Computed values

Within DFT-LDA, an ultrathin sheet of Sb2 Sn1 Te4 is found to have an E_vac − E_VBM of 5.20 eV.
An ultrathin sheet of Ge2 S5 Sb1 Sc1 was studied in r2SCAN+SOC (remark: doubtful), where its E_vac − E_VBM equals 6.48 eV.
An ultrathin sheet of Ge1 Sc2 Se2 Te2 was studied in rev-vdW-DF2 (remark: doubtful), where its E_vac − E_VBM equals 5.44 eV.
Within rev-vdW-DF2, an ultrathin sheet of Bi1 Sb1 Sn1 Te4 is found to have an E_vac − E_VBM of 5.21 eV.
Within rev-vdW-DF2, an ultrathin sheet of Se2 W1 is found to have an E_vac − E_VBM of 5.32 eV.
An ultrathin sheet of Bi2 Te3 was studied in r2SCAN+D3(BJ), where its E_vac − E_VBM equals 5.57 eV.
Within r2SCAN+rVV10, an ultrathin sheet of Al1 Cd1 In1 S4 (two layers, parallel, S over S) (remark: doubtful) is found to have an E_vac − E_VBM of 5.26 eV.
Within HSE06+D3(BJ), an ultrathin sheet of Bi2 S3 is found to have an E_vac − E_VBM of 6.87 eV.
Within r2SCAN+rVV10, a sheet of GeBiSbTe4 (two layers, parallel, Te over Te) (remark: doubtful) is found to have an E_vac − E_VBM of 5.37 eV.
Within PBEsol+D3, an ultrathin sheet of Bi1 In1 Se1 Te2 (two layers, turned 180°, Te over In) (remark: doubtful) is found to have an E_vac − E_VBM of 5.46 eV.
Within r2SCAN+D3(BJ), an ultrathin sheet of Ge1 Se2 (two layers, turned 180°, Se over Se) is found to have an E_vac − E_VBM of 5.86 eV.
A sheet of Bi2Se3 (two layers, parallel, Se over Se) was studied in PBE+D3, where its E_vac − E_VBM equals 5.77 eV.
An ultrathin sheet of B1 N1 (two layers, parallel, N over N) was studied in rev-vdW-DF2, where its E_vac − E_VBM equals 5.83 eV.
An ultrathin sheet of Te2 W1 (two layers, turned 180°, Te over a hollow) was studied in rev-vdW-DF2, where its E_vac − E_VBM equals 4.92 eV.
An ultrathin sheet of Ga1 In1 S1 Se1 (two layers, turned 180°, S over Ga) was studied in vdW-DF2 (remark: doubtful), where its E_vac − E_VBM equals 5.61 eV.
A sheet of GeC (two layers, parallel, C over a hollow) was studied in revTPSS (remark: doubtful), where its E_vac − E_VBM equals 4.95 eV.